DFT results

| compound | symmetry | case | method | remark | result |
|---|---|---|---|---|---|
| hexagonal AuCd5 | P-62m, no. 189 | - | r2SCAN+SOC | - | calculated band gap 0.00 eV |
| KRb3Cl4F4 | Amm2 | - | r2SCAN | - | mean atomic volume 24.1 Å³ per atom |
| monoclinic YPbGe | Pm, no. 6 | - | vdW-DF3-opt1 | doubtful | DOS near E_F (about ±0.4 eV) 0.473 states/eV per atom |
| tetragonal LaCuTe | P4/nmm, no. 129 | - | PBEsol+D3(BJ) | doubtful: it includes the strain energy of another functional's geometry | E_form -0.59 eV/atom |
| TiAu4 | I4/m | +2.4% biaxial strain in the (110) plane | AM05 | - | mean atomic volume 16.9 Å³ per atom |
| rhombohedral Sc2Ti3Ir | R-3m, no. 166 | - | SevenNet-0 (machine-learned potential) | doubtful: it relaxed to a cell whose proportions differ from the given one's by over 8% | lowest q = 0 optical phonon frequency ν_opt (minus sign if imaginary) 43.22 cm-1 |
| cubic ordered Ga0.25Al0.75N | P-43m, no. 215 | under biaxial strain of +1.5% in the (111) plane, other dimensions fixed | r2SCAN | - | energy difference ΔE with respect to the unstrained lattice 7.459 meV/atom; average in-plane stress (σ_xx + σ_yy)/2 (tensile > 0) 7.546 GPa |
| monoclinic Ca2CN2Cl2 | C2/m, no. 12 | - | N12 | - | bulk modulus 53 GPa |
| hexagonal MgSrCu2 | P63/mmc, no. 194 | fixed MgLaCu2 cell | HSE06 | - | DOS near E_F (about ±0.2 eV) 0.371 states/eV per atom |
| PbMgC2O6 | R-3 | - | PBEsol | - | E_form -1.79 eV/atom |
| monoclinic Sr4O2IBr3 | Cm, no. 8 | - | PBEsol | - | bulk modulus 33 GPa |
| PbSnS2 | P63mc | - | r2SCAN+rVV10 | - | mean atomic volume 30.1 Å³ per atom |
| monoclinic Mo3Cu | P2/m, no. 10 | - | PET-OMat-S (machine-learned potential) | without LO-TO splitting | maximum zone-center phonon frequency (no LO-TO splitting) 226 cm-1 |
| tetragonal HfTiNbGe | P4mm, no. 99 | fixed HfTiNbSn cell | MACE-MPA-0 (machine-learned potential) | - | lowest q = 0 optical phonon frequency ν_opt (minus sign if imaginary) 83.93 cm-1 |
| orthorhombic SrCu3O4 | Cmmm, no. 65 | -1% axial strain in the [010] direction | PBEsol | doubtful | energy difference ΔE with respect to the unstrained lattice 0.964 meV/atom; uniaxial stress (tension positive) -2.358 GPa |
| rhombohedral Hg4CdSeTe4 | R3m, no. 160 | sheared by +2.4% between the [11-20] and [0001] axes | PET-OMat-S+D3(BJ) (machine-learned potential) | - | lowest q = 0 optical phonon frequency ν_opt (minus sign if imaginary) 14.30 cm-1 |